Computed values

alpha-aluminum oxide, C atom occupying an O lattice site, charge -2, no free-carrier scattering, 1e20 defects/cm³, averaged over directions by PBEsol (partly with r2SCAN force constants) + T-matrix and Boltzmann transport (remark: the same calculation in r2SCAN missed its lab check on dopants that give free carriers; the defect's scattering is probably a little low; the change in the bonds probably reaches beyond the atoms calculated) → thermal conductivity (lattice part, 200 K) 55.8 W/m·K, thermal conductivity (lattice part, 400 K) 22.6 W/m·K, thermal conductivity (lattice part, 600 K) 14.8 W/m·K
alpha-germanium, Si interstitial, neutral, 1e20 defects/cm³ by PBEsol (partly with r2SCAN force constants) + T-matrix and Boltzmann transport (remark: the same calculation in r2SCAN missed its lab check; from a small supercell, whose images affect the defect strongly; the host's gap nearly or wholly closes in this functional) → thermal conductivity (lattice part, 200 K) 38.5 W/m·K, thermal conductivity (lattice part, 400 K) 21.9 W/m·K, thermal conductivity (lattice part, 600 K) 15.3 W/m·K
zinc blende GeSi, Er atom occupying a Si lattice site, ordered model, charge +1, Er relaxed off the site, no free-carrier scattering, 1e20 defects/cm³ by r2SCAN + T-matrix and Boltzmann transport (remark: this method missed its lab check on dopants that give free carriers; rough, as its electronic state depends on the k-points; the real, disordered material conducts heat much less well; sensitive to a small gap between the defect's levels) → thermal conductivity (lattice part, 200 K) 33.5 W/m·K, thermal conductivity (lattice part, 400 K) 21.6 W/m·K, thermal conductivity (lattice part, 600 K) 17.4 W/m·K
zinc blende boron phosphide, W atom occupying a B lattice site, charge -1, no free-carrier scattering, 1e20 defects/cm³ by HSE06 (partly with r2SCAN force constants) + T-matrix and Boltzmann transport (remark: the same calculation in r2SCAN missed its lab check on dopants that give free carriers; from a small supercell, whose images affect the defect strongly) → thermal conductivity (lattice part, 200 K) 157 W/m·K, thermal conductivity (lattice part, 400 K) 98.1 W/m·K, thermal conductivity (lattice part, 600 K) 76.5 W/m·K
bixbyite indium(III) oxide, Cu atom occupying an In lattice site, S6-symmetric In site, neutral, 2 unpaired electrons, 1e20 defects/cm³ by PBEsol (partly with r2SCAN force constants) + T-matrix and Boltzmann transport (remark: the same calculation in r2SCAN missed its lab check; leaves out scattering by the defect's spin or reorientation) → thermal conductivity (lattice part, 200 K) 20.6 W/m·K, thermal conductivity (lattice part, 400 K) 8.92 W/m·K, thermal conductivity (lattice part, 600 K) 5.95 W/m·K
beta-gallium(III) oxide, Fe atom occupying a Ga lattice site, octahedral Ga site, neutral, 5 unpaired electrons, 1e20 defects/cm³, averaged over directions by HSE06 (partly with r2SCAN force constants) + T-matrix and Boltzmann transport (remark: the same calculation in r2SCAN missed its lab check; leaves out scattering by the defect's spin or reorientation; the change in the bonds probably reaches beyond the atoms calculated) → thermal conductivity (lattice part, 200 K) 27.2 W/m·K, thermal conductivity (lattice part, 400 K) 11.6 W/m·K, thermal conductivity (lattice part, 600 K) 7.50 W/m·K
4H-silicon carbide, Fe atom occupying a Si lattice site, 4H polytype, hexagonal (h) Si site, neutral, 1e20 defects/cm³, averaged over directions by r2SCAN + T-matrix and Boltzmann transport (remark: this method missed its lab check) → thermal conductivity (lattice part, 200 K) 460 W/m·K, thermal conductivity (lattice part, 400 K) 174 W/m·K, thermal conductivity (lattice part, 600 K) 112 W/m·K
boron nitride (F-43m, #216), Fe interstitial, charge +2, no free-carrier scattering, 1e20 defects/cm³ by PBEsol (partly with r2SCAN force constants) + T-matrix and Boltzmann transport (remark: the same calculation in r2SCAN missed its lab check on dopants that give free carriers; the defect's scattering is probably a little low; from a small supercell, whose images affect the defect strongly; rough, as an atom is too loosely held to be harmonic) → thermal conductivity (lattice part, 200 K) 147 W/m·K, thermal conductivity (lattice part, 400 K) 178 W/m·K, thermal conductivity (lattice part, 600 K) 177 W/m·K